Simulation summary

compound  space group  case  method  remark  result
C4Cr3Nb  Pm-3m, No. 221  (001) in-plane biaxial strain of -1%  DFT (PBEsol)  -  strain-induced change in total energy 3.415 meV atom⁻¹; average in-plane stress (tensile positive) -5.351 GPa
As2CsO8Ta  C2/m, No. 12  (010) in-plane biaxial strain of -0.5%  DFT (r2SCAN)  -  strain-induced change in total energy 0.255 meV atom⁻¹; average in-plane stress (tensile positive) -0.216 GPa
Ni6SiGe  P4/mmm  -1% uniaxial strain along [100]  DFT (PBEsol)  -  strain-induced change in total energy 0.855 meV atom⁻¹; uniaxial stress (tension positive) -2.322 GPa
MoW2  Cmcm, No. 63  (001) in-plane biaxial strain of +1.6%  DFT (r2SCAN)  doubtful  strain-induced change in total energy 12.55 meV atom⁻¹
In2SeTe  Fmmm, No. 69  -2.25% (010) biaxial strain, out-of-plane dimension fixed  vdW-DF-cx  -  strain-induced change in total energy 7.474 meV atom⁻¹; average in-plane stress (tensile positive) -1.875 GPa
Co5Ir2  R-3m, No. 166  (0001) in-plane biaxial strain of +2.25%  PET-OMat-S (machine-learned potential)  -  strain-induced change in total energy 17.73 meV atom⁻¹; average in-plane stress (tensile positive) 9.811 GPa
UCdO4  Cmmm  +0.8% uniaxial strain along [001]  DFT (r2SCAN)  -  strain-induced change in total energy 0.724 meV atom⁻¹; uniaxial stress (tension positive) 2.033 GPa
LaLuO3  P3m1  +1.6% biaxial strain in the (11-20) plane, other dimensions held  DFT (PBEsol)  -  strain-induced change in total energy 5.527 meV atom⁻¹; average in-plane stress (tensile positive) 4.092 GPa
Cu2O2Sr  I4_1/amd, No. 141  (100) in-plane biaxial strain of +3%  rigid-ion Morse (force field)  -  strain-induced change in total energy 12.35 meV atom⁻¹; average in-plane stress (tensile positive) 4.405 GPa
21R-SiC  R3m  -2% uniaxial strain along [1-100]  DFT (PBEsol)  -  strain-induced change in total energy 6.121 meV atom⁻¹; uniaxial stress (tension positive) -9.426 GPa
CuGe4Lu2Rh  Amm2, No. 38  -2% [010] uniaxial strain  MACE-MPA-0 (machine-learned potential)  -  strain-induced change in total energy 0.504 meV atom⁻¹; uniaxial stress (tension positive) -0.489 GPa
Bi5S4SbTe5  P3m1, No. 156  +2% (0001) biaxial strain, out-of-plane dimension fixed  r2SCAN+D3(BJ)  -  strain-induced change in total energy 7.479 meV atom⁻¹; average in-plane stress (tensile positive) 1.927 GPa
Ga2AlP3  Cm  +1% biaxial strain in the (010) plane  GFN1-xTB (tight binding)  -  strain-induced change in total energy 1.936 meV atom⁻¹; average in-plane stress (tensile positive) 1.394 GPa
MgCN2 (magnesium carbodiimide)  R-3m, No. 166  -3% [0001] uniaxial strain  PET-OMat-S (machine-learned potential)  -  strain-induced change in total energy 9.982 meV atom⁻¹; uniaxial stress (tension positive) -9.308 GPa
K4Cd4As2BiSb  I4mm  -3.6% biaxial strain in the (110) plane  PET-OMat-S (machine-learned potential)  -  strain-induced change in total energy 12.76 meV atom⁻¹; average in-plane stress (tensile positive) -1.972 GPa
TaNbAs2  Imm2  -2.4% biaxial strain in the (001) plane  PET-OMat-S (machine-learned potential)  -  strain-induced change in total energy 20.37 meV atom⁻¹; average in-plane stress (tensile positive) -7.736 GPa